{"compound": "ScGa₂AlN₄", "space_group": "#156", "system": "biaxially strained by +3.6% in the (0001) plane, cell otherwise fixed", "method": "DFT-PBE", "mean distance to the nearest neighbour [Å]": 2.001, "shortest distance from N to its first shell of neighbours [Å]": 1.909, "longest distance from N to its first shell of neighbours [Å]": 2.179}
{"compound": "D022 VPd₃", "system": "biaxially strained by +2.4% in the (001) plane, cell otherwise fixed", "method": "DFT-PBEsol", "mean distance to the nearest neighbour [Å]": 2.743, "shortest distance from V to its first shell of neighbours [Å]": 2.743, "longest distance from V to its first shell of neighbours [Å]": 2.762}
{"compound": "Sc₆Y₂CN", "space_group": "#225", "system": "fixed Sc₆In₂CN cell", "method": "DFT-PBE", "mean distance to the nearest neighbour [Å]": 2.427, "mean distance from the Y site to its 12 nearest neighbours [Å]": 3.189}
{"compound": "NiClI", "system": "2D sheet, in-plane strain: -0.5%, biaxial", "method": "DFT-PBEsol", "mean distance to the nearest neighbour [Å]": 2.496, "height between the outermost atoms [Å]": 2.784, "shortest distance from Cl to its first shell of neighbours [Å]": 2.423, "longest distance from Cl to its first shell of neighbours [Å]": 2.423}
{"compound": "LuAuGe", "space_group": "#186", "system": "fixed ScAuGe cell", "method": "DFT-PBEsol", "mean distance to the nearest neighbour [Å]": 2.656, "mean distance from the Lu site to its 14 nearest neighbours [Å]": 3.074}
{"compound": "HfSn₃O₈", "space_group": "#21", "system": "fixed HfTi₃O₈ cell", "method": "DFT-r2SCAN", "mean distance to the nearest neighbour [Å]": 1.955, "mean distance from the Sn site to its 6 nearest neighbours [Å]": 1.984}
{"compound": "AgGaC", "space_group": "#216", "method": "DFT-PBEsol", "mean distance to the nearest neighbour [Å]": 2.364, "lattice constant a [Å]": 5.460, "mean distance from the Ag site to its 4 nearest neighbours [Å]": 2.364}
{"compound": "GeSSe", "system": "2D sheet, in-plane strain: -1.5%, biaxial", "method": "DFT-PBEsol", "remark": "doubtful: the k-mesh, or the interpolation on it, may be too coarse", "mean distance to the nearest neighbour [Å]": 2.453, "height between the outermost atoms [Å]": 2.961, "shortest distance from S to its first shell of neighbours [Å]": 2.410, "longest distance from S to its first shell of neighbours [Å]": 2.410}
{"compound": "Li₄In₂GaAs", "space_group": "#166", "system": "+1.6% strain along [112̄0], no Poisson relaxation", "method": "DFT-PBEsol", "mean distance to the nearest neighbour [Å]": 2.726, "shortest distance from As to its first shell of neighbours [Å]": 2.654, "longest distance from As to its first shell of neighbours [Å]": 2.813}
{"compound": "Cu₂TlSe₂", "space_group": "#139", "system": "fixed Ag₂TlSe₂ cell", "method": "DFT-r2SCAN", "mean distance to the nearest neighbour [Å]": 2.726, "mean distance from the Cu site to its 8 nearest neighbours [Å]": 2.701}
{"compound": "MnFe₄Co₃", "space_group": "#35", "system": "biaxially strained by +1.5% in the (001) plane, cell otherwise fixed", "method": "DFT-PBE", "mean distance to the nearest neighbour [Å]": 2.459, "shortest distance from Fe to its first shell of neighbours [Å]": 2.456, "longest distance from Fe to its first shell of neighbours [Å]": 2.495}
{"compound": "InGa5As6", "space_group": "Pmm2", "system": "+4.5% shear strain between [001] and [100]", "method": "DFT-PBEsol", "mean distance to the nearest neighbour [Å]": 2.453, "shortest distance from As to its first shell of neighbours [Å]": 2.436, "longest distance from As to its first shell of neighbours [Å]": 2.615}
{"compound": "InAlMgO₄", "space_group": "#160", "system": "sheared by +4.5% between the [112̄0] and [0001] axes", "method": "DFT-PBE", "mean distance to the nearest neighbour [Å]": 1.958, "shortest distance from In to its first shell of neighbours [Å]": 2.185, "longest distance from In to its first shell of neighbours [Å]": 2.241}
{"compound": "Bi2Sb2Se3Te3", "space_group": "R3m", "system": "+2% uniaxial strain along [11-20], other dimensions held", "method": "PBE+D3(BJ)", "mean distance to the nearest neighbour [Å]": 2.983, "shortest distance from Sb to its first shell of neighbours [Å]": 2.982, "longest distance from Sb to its first shell of neighbours [Å]": 3.038}
{"compound": "Rh₂NiCu", "space_group": "#8", "system": "+1.5% strain along [100], no Poisson relaxation", "method": "DFT (LDA)", "mean distance to the nearest neighbour [Å]": 2.541, "shortest distance from Cu to its first shell of neighbours [Å]": 2.552, "longest distance from Cu to its first shell of neighbours [Å]": 2.626}
{"compound": "Li8SrCaB4O12", "space_group": "P2/m", "system": "+1.5% shear strain between [001] and [010]", "method": "DFT-PBE", "mean distance to the nearest neighbour [Å]": 1.653, "shortest distance from O to its first shell of neighbours [Å]": 1.388, "longest distance from O to its first shell of neighbours [Å]": 1.406}
{"compound": "HfZrSnSe6", "space_group": "P3m1", "system": "on the lattice of HfZrTiSe6", "method": "rev-vdW-DF2", "mean distance to the nearest neighbour [Å]": 2.676, "mean distance from the Sn site to its 6 nearest neighbours [Å]": 2.691}
{"compound": "V₂WMoS₈", "space_group": "#187", "system": "biaxially strained by +1.5% in the (0001) plane, cell otherwise fixed", "method": "rev-vdW-DF2", "mean distance to the nearest neighbour [Å]": 2.394, "shortest distance from V to its first shell of neighbours [Å]": 2.366, "longest distance from V to its first shell of neighbours [Å]": 2.367}
{"compound": "HfTa₂C₃", "space_group": "#71", "system": "biaxially strained by +2.25% in the (001) plane, cell otherwise fixed", "method": "DFT-PBEsol", "mean distance to the nearest neighbour [Å]": 2.265, "shortest distance from Ta to its first shell of neighbours [Å]": 2.259, "longest distance from Ta to its first shell of neighbours [Å]": 2.295}
{"compound": "TiSSe", "system": "2D sheet, fixed HfSSe cell", "method": "DFT (LDA)", "mean distance to the nearest neighbour [Å]": 2.472, "height between the outermost atoms [Å]": 2.732, "mean distance from the Ti site to its 6 nearest neighbours [Å]": 2.501}
{"compound": "AgPb₄O₄Cl", "system": "2D sheet, in-plane strain: +1%, biaxial", "method": "DFT-PBE", "mean distance to the nearest neighbour [Å]": 2.306, "height between the outermost atoms [Å]": 5.901, "shortest distance from Cl to its first shell of neighbours [Å]": 2.472, "longest distance from Cl to its first shell of neighbours [Å]": 2.472}
{"compound": "boron nitride", "system": "2D sheet, in-plane strain: -1.5%, biaxial", "method": "DFT-PBEsol", "mean distance to the nearest neighbour [Å]": 1.425, "height between the outermost atoms [Å]": 0.000, "shortest distance from B to its first shell of neighbours [Å]": 1.425, "longest distance from B to its first shell of neighbours [Å]": 1.425}
{"compound": "PdFe", "space_group": "#221", "system": "fixed CoFe cell", "method": "DFT-PBE", "mean distance to the nearest neighbour [Å]": 2.462, "mean distance from the Pd site to its 8 nearest neighbours [Å]": 2.462}
{"compound": "W₃AlC₂", "space_group": "#194", "system": "-2.4% strain along [0001], no Poisson relaxation", "method": "DFT-PBEsol", "mean distance to the nearest neighbour [Å]": 2.211, "shortest distance from Al to its first shell of neighbours [Å]": 2.747, "longest distance from Al to its first shell of neighbours [Å]": 3.035}